{"formula": "ordered Hf0.5Zr0.5N", "sg": "Pmmn, no. 59", "case": "(100) facet, film thickness 7.9 Å", "xc": "PET-OMAD-S (machine-learned potential)", "surface energy [J m-2]": 2.54}